DFT results

DFT-PBE gives a 2D form of SeTeZr (remark: doubtful: differences from other cells or methods may come from unequal k-meshes, smearings or other settings) a mean in-plane stiffness (2D Young's modulus) of 48.92 N/m.